First-principles data

## delta-Al₃Pd₂, lithium atom occupying an aluminum lattice site (11-fold site), sublattice concentration 1/18
HSE12 results
density of electronic states g(E) within roughly 0.4 eV on either side of the Fermi level: 0.215 states/eV per atom

## Co₂MnSe₆ in C2/m, two-dimensional (2D) nanosheet, number of layers: 2
LDA results
energy of cleavage: 0.45 J/m2

## Sr4SnO6 in R-3c, Sb substituting for Sn, 1 in 4
r2SCAN results
lattice constant a: 9.922 angstrom
length of lattice vector c: 12.07 angstrom
⟨dNN⟩ (dopant site, 6-fold coordination): 2.158 angstrom
relative change in volume per atom: 0.805 %

## NbS (niobium monosulfide) in P-3m1, oxygen atom occupying a sulfur lattice site, sublattice concentration 1/18
r2SCAN results
energy of substitution: -0.69 eV

## ordered Ga₀.₅Al₀.₅Cl₂ in P2₁/c, sulfur atom occupying a chlorine lattice site (site 2 of 4), sublattice concentration 1/16
r2SCAN+rVV10 results
lattice constant a: 7.110 angstrom
unit-cell parameter b: 9.405 angstrom
length of lattice vector c: 11.55 angstrom
average distance from the dopant atom to the nearest neighboring atom: 2.227 angstrom
relative change in volume per atom: -0.447 %

## MnGeCl4 in C2/m
HSE06 results
mh* (harmonic average over directions): 1.548 m₀
largest single-site spin moment (m_max): 4.613 Bohr magnetons

## PtY₂Si₃ in P6/mmm, germanium atom occupying a silicon lattice site, sublattice concentration 1/12
r2SCAN+SOC results
density of electronic states g(E) within roughly 0.4 eV on either side of the Fermi level: 0.302 states/eV per atom

## RhAsP (100) surface in P2₁/c, t_film = 10.9 Å
HSEsol results
IP: 5.51 eV

## AuY₄AsSe₂ in P2/m, neutral arsenic-on-selenium antisite defect (site 1 of 2), 32-atom supercell, elemental reference states
HSE06 results
remark: doubtful: it includes the strain energy of another functional's geometry
E_form: 0.63 eV

## V2Mo, (110) film, about 11 Å thick
r2SCAN results
work function Φ: 4.76 eV

## ordered Ba₀.₅Sr₀.₅AuAs in I-4m2
r2SCAN results
lattice constant a: 4.493 angstrom
length of lattice vector c: 15.77 angstrom
theoretical density: 8.018 g/cc
average distance from each atom to its closest neighbor: 2.864 angstrom
mean As–neighbor distance (3 nearest neighbors): 2.583 angstrom

## Ni₂NpGe₂ (100) surface in I4/mmm, t_film = 6.0 Å
PBEsol+SOC results
remark: not the ground state; doubtful
work function Φ: 4.01 eV

## BiLaO₃ in R-3
vdW-DF-cx results
atomic volume: 17.0 Å³/atom

## SrScCuSeTe2 in Cmcm, neutral Cu-on-Se antisite, 36-atom cell, from the pure elements
HSE06 results
remark: doubtful: it includes the strain energy of another functional's geometry
E_form: 4.45 eV

## Ni₂LaBaAs₂ (11-20) surface in P-3m1, t_film = 4.1 Å
r2SCAN results
work function Φ: 3.36 eV

## BaGaAlTe4, (100) film, about 8 Å thick (on the ordered crystal's own axes), with Se for the outermost Te
HSE06 results
IP: 5.95 eV